{"compound": "4-layer stack of GaS in AbbA BccB CaaC AbbA stacking", "system": "stacking notation starts at the bottom, capitals mark anions", "method": "rev-vdW-DF2 with spin-orbit coupling", "remark": "not checked against measurements", "mean electrostatic potential at layer 2's atoms minus layer 1's (from the bottom) [mV]": -8.8, "mean electrostatic potential at layer 3's atoms minus layer 2's (from the bottom) [mV]": -16.4, "mean electrostatic potential at layer 4's atoms minus layer 3's (from the bottom) [mV]": -23.3}
{"compound": "a-Si3N4 with 4.3 NH2/nm² and 4.3 NH/nm²", "system": "WCl5 adsorbed on a full inhibitor layer of acetylacetone (enol) (bound by Hacac + NH2* → C5H7O2* + NH3; 3.4 per nm²), surface cell area 1.16 nm²", "method": "HSE06-D3(BJ)//r2SCAN+rVV10", "remark": "not checked against measurements; one patch of a glass that a learned potential made; the slab has a lower form", "molecular adsorption energy (negative if bound) [eV]": -1.66}
{"compound": "conversion of surface-bound MoF5 and SiH3 into surface-bound MoF4 and SiH3F on Mo(110)", "method": "RPBE//rev-vdW-DF2", "remark": "this method puts whole depositions too far uphill", "reaction energy (each species adsorbed separately) [eV]": -0.75}
{"compound": "HfO2", "system": "recoil event initiated on the oxygen sublattice, monoclinic baddeleyite structure, axes a < b < c, β = 99°, bonded to 3 Hf, 192-atom cell at 0 K, kicked along [-1 -0.35 0.36], 68° from pointing at a bonded neighbour, on a line that passes 0.8 Å from the Hf atom 3.5 Å ahead, one trajectory after a recoil of 35.7 eV", "method": "r2SCAN molecular dynamics", "distance of the struck atom from its site (at 2.71 fs) [Å]": 0.56, "distance of the struck atom from its site (at 3.8 fs) [Å]": 0.78, "distance of the struck atom from its site (at 5.46 fs) [Å]": 1.11, "distance of the struck atom from its site (at 8.33 fs) [Å]": 1.65, "distance of the struck atom from its site (at 12.68 fs) [Å]": 2.35, "distance of the struck atom from its site (at 18.58 fs) [Å]": 2.78}
{"compound": "bare W(110)", "system": "ordered monolayer of the phosphonic acid C8H19O3P (R-PO(OH)2 → RPO3* + H2, R = octyl), 4.04 molecules per nm², 2 per cell", "method": "BEEF-vdW on rev-vdW-DF2 geometries", "remark": "this kind of calculation missed its lab check; such changes were mostly too negative", "change in work function on coating [eV]": -1.53}
{"compound": "the 180° domain wall on (31-40) in wurtzite ZnS", "system": "an IDB* with a kink every 3½ cells, whose step moves those kinks", "method": "r2SCAN+rVV10", "remark": "this method missed its lab check", "expansion across the wall [pm]": 9}
{"compound": "the reaction Ru(CH2CHCHCH2)(PhEt)* + O* → Ru(cyclo[C(CHCH3)CHCHCHCHCH])(CH2CHCHCH2)* + OH* on Ru(10-11)", "system": "PhEt: ethylbenzene", "method": "harmonic transition-state theory on r2SCAN+rVV10//rev-vdW-DF2", "remark": "the same calculation in rev-vdW-DF2 missed its lab check on barriers; the barrier may be far too high, as the path may not begin at the reactant's lowest pose", "log10 of the forward rate constant in s⁻¹ (200 °C, per site at unit coverages)": -2.7, "log10 of the forward rate constant in s⁻¹ (300 °C, per site at unit coverages)": 0.0, "log10 of the forward rate constant in s⁻¹ (400 °C, per site at unit coverages)": 1.9}
{"compound": "amorphous In-Ga-Zn oxide (In:Ga:Zn = 5:1:6)", "system": "O atom (bonded to 3 In and 1 Zn; 2.94 Å from the defect) at interstitial H (charge -1; as a hydroxyl; nearest metals Zn at 2.4 Å, Zn at 2.5 Å, In at 2.7 Å, Zn at 2.9 Å and Zn at 3.3 Å)", "method": "LAK on r2SCAN geometries", "remark": "such values missed their lab check; a learned potential made the glass; it may ionize in a larger cell; metals trap two of the electrons, and in HSE06 such forms are almost never as stable as charge +1", "quadrupole coupling C_Q of ¹⁷O [MHz]": -2.17}
{"compound": "isolated Co atom dissolved in borosilicate glass (B/Si = 4/15)", "system": "total charge +2, EF halfway between the band edges, sample mean over cells with the metal at each cell's lowest-energy site", "method": "HSE06 on r2SCAN geometries", "remark": "not checked against measurements; the glass is a bond-switching model", "solution energy (against a free Co atom) [eV]": -0.69}
{"compound": "Au", "space_group": "Fm-3m", "system": "under (110)[1-10] shear, all other stress components relaxed", "method": "r2SCAN", "distance between the Au-Au neighbours that the load stretches most (at 14% shear strain) [Å]": 3.055, "distance between the Au-Au neighbours that the load stretches most (at 17.5% shear strain) [Å]": 3.095, "distance between the Au-Au neighbours that the load stretches most (at 21% shear strain) [Å]": 3.136, "distance between the Au-Au neighbours that the load stretches most (at 24.5% shear strain) [Å]": 3.177}
{"compound": "fluorite CeO2", "system": "point defect Cr_{i}", "method": "r2SCAN with HSE06 band edges", "remark": "a lower state may be missing; an unsure finite-size correction; such peaks were too low in GaN", "emission peak if radiative (electron capture at charge +4) [eV]": 1.45}
{"compound": "amorphous SiBCN with 8 at.% H (Si28B24N54C8H10 model)", "system": "reaction Si-C + H2O → Si-OH + H-C of one molecule with one Si-C bond, attack at the Si of one SiN2C2 unit, 1.9 Å bond taken as typical, leaving C attached to 2 B and 2 Si at 95°, 115° and 130° to this bond", "method": "r2SCAN+rVV10", "remark": "the glass is a bond-switching model; this glass's gap and easiest reactions may be those of defects; the attacked bond doesn't fully break", "calculated gap of the cell at Γ (at the transition state) [eV]": 2.51, "calculated gap of the cell at Γ (in the product) [eV]": 2.46}
{"compound": "SiCl4 on the (111) surface of rhodium", "method": "rev-vdW-DF2", "zero-point energy change on adsorption [eV]": 0.01, "net Bader charge on the adsorbate [e]": 0.01, "work function change on adsorption (one adsorbate per 1.01 nm²) [eV]": -0.71, "highest harmonic wavenumber of the adsorbate [cm-1]": 593}
{"compound": "stepped silicon (001)-(2×1) surface, rebonded SB edge structure, all other surface sites capped by H", "system": "reaction Si2H6(g) → SiH3* + SiH3* (dissociative adsorption) at the two atoms of the upper terrace's last dimer (bare Si and bare Si), 4.73 nm² supercell", "method": "RPBE//r2SCAN+rVV10", "remark": "r2SCAN+rVV10 missed its lab check on barriers", "activation barrier (from the adsorbed state) [eV]": 0.54, "transition-state energy (relative to the separated reactants) [eV]": 0.65, "reverse barrier [eV]": 2.54, "overall barrier (largest rise from any state to a later one) [eV]": 0.65}
{"compound": "clean Si(001)-2×1, strained by −3.0% in its plane, with its top layer of Sb", "system": "reaction 2 Sb (top layer) → Sb2(g) + a dimer vacancy (desorption of a group V dimer) at the two atoms of one dimer (bare Sb and bare Sb), 2.22 nm² cell", "method": "r2SCAN+rVV10", "remark": "not checked against measurements; for the first to leave a perfect terrace", "reaction energy (to the separated products) [eV]": 3.66, "reaction energy (to the adsorbed products, before desorption) [eV]": 2.83, "desorption energy of the gaseous product [eV]": 0.83}
{"compound": "clean wz-ZnO(10-10) surface", "system": "Mo atom (in MoO2; bonded to 2 O, and to 3 O of the surface) of the adsorbed product of the step MoO2Cl* → MoO2* + Cl* (earlier: MoO2Cl2 dissociates at its bond to Cl), surface coverage 0.75 nm⁻²", "method": "r2SCAN+rVV10", "remark": "the product may have lower forms", "bond length Mo-O [Å]": 1.78, "shortest bond length Mo-O (to the surface) [Å]": 1.68, "longest bond length Mo-O (to the surface) [Å]": 2.21, "height above the adsorbate-free surface's top heavy atom [Å]": 1.4}
{"compound": "GaN", "space_group": "P63mc", "system": "wurtzite structure, in tension along [2-1-10], other stresses relaxed", "method": "r2SCAN", "true tensile stress (at 15% tensile strain) [GPa]": 32.3, "true tensile stress (at 17.5% tensile strain) [GPa]": 35.0, "true tensile stress (at 20% tensile strain) [GPa]": 37.1, "true tensile stress (at 22.5% tensile strain) [GPa]": 38.5, "true tensile stress (at 25% tensile strain) [GPa]": 39.1, "true tensile stress (at 26.4% tensile strain) [GPa]": 39.0}
{"compound": "zincblende GeSi", "space_group": "F-43m", "system": "point defect Ni_{Si}, alloy with ordered site occupancy, spin-only moment 1 μ_B at charge state +1, 2 μ_B at charge state 0", "method": "HISS", "remark": "the same atoms are lower as another defect; the spin is unsure; such values missed their lab check", "relaxation energy (charge +1, from the geometry of charge 0) [eV]": 0.09, "Huang Rhys factor (charge +1, from the geometry of charge 0)": 6.4, "effective phonon energy (charge +1, along the +1/0 configuration coordinate) [meV]": 14, "relaxation energy (charge 0, from the geometry of charge +1) [eV]": 0.13, "Huang Rhys factor (charge 0, from the geometry of charge +1)": 9.6, "effective phonon energy (charge 0, along the +1/0 configuration coordinate) [meV]": 13}
{"compound": "gaseous Ir(cyclo[CH2CHCHCHCHCH])(MeCp)", "method": "ωB97X-D3(BJ)", "dipole moment [D]": 1.34}
{"compound": "α-cristobalite SiO2(101) surface with 4.9 single silanol groups per nm²", "system": "band of the antisymmetric Mo-Cl stretch of Cl bonded to Mo (the higher in wavenumber of 2 such; one mode per cell) at the reacting site before the step O-MoCl4* + NH3 → O-MoCl3(NH2)* + HCl (earlier: MoCl5 binds at O-H and loses Cl as HCl), 1.6 nm² surface cell", "method": "r2SCAN+rVV10", "mean length of the stretching bonds [Å]": 2.246, "Cartesian force constant between the bond's two atoms (along the bond) [eV/Å²]": 14.7}
{"compound": "layered hexagonal (held flat) GaN with Hf on 6.25% of the cation sites and compensating vacancies on 2.08% of the cation sites", "system": "stress-free, one quasi-random Ga44Hf3N48 cell", "method": "r2SCAN+rVV10", "mean Bader charge of Ga [e]": 1.70, "mean Bader charge of Hf [e]": 2.38, "mean Bader charge of N [e]": -1.71}
{"compound": "the gas-phase oxidative addition Rh(C2H4)(acac) + Si2H6 → Rh(C2H4)(SiH3)2(acac)", "system": "acac: acetylacetonate", "method": "ωB97M-V//ωB97X-D3(BJ)", "remark": "this method missed its lab check on transition metals' reaction enthalpies; the bond is only partly broken in the product", "reaction enthalpy at 298 K [kJ/mol]": -184.2, "Gibbs energy of reaction at 100 °C and 1 bar [kJ/mol]": -118.4, "Gibbs energy of reaction at 200 °C and 1 bar [kJ/mol]": -100.5, "Gibbs energy of reaction at 300 °C and 1 bar [kJ/mol]": -82.7, "Gibbs energy of reaction at 400 °C and 1 bar [kJ/mol]": -65.1}
{"compound": "the third intermediate in the aqueous cleavage of the Sn-O bond of Sn(OH)3-OSn(OH)3 (a cluster model of SnO2) by oxalic acid", "system": "3 further explicit waters, etchant at 1 mol/L, a path on which the metal first binds the new group; at this point: with the bond whole and a new group other than water on the metal", "method": "B3LYP-D4/C-PCM", "Sn-O distance (bond to the leaving group) [Å]": 2.147}
{"compound": "bare copper(111)", "system": "reaction RuO4 → RuO4* (between the inhibitors) at a full inhibitor layer of butylphosphonic acid (bound by BuPO3H2 → PC4H10O3* + ½ H2; 5.4 per nm²), less one molecule per cell,, surface cell area 1.48 nm²", "method": "r2SCAN+rVV10", "remark": "not checked against measurements; the inhibitors move aside, over an unknown barrier; the reference layer relaxed to a lower form", "reaction energy (from the separated reactants to the adsorbed products) [eV]": -2.20}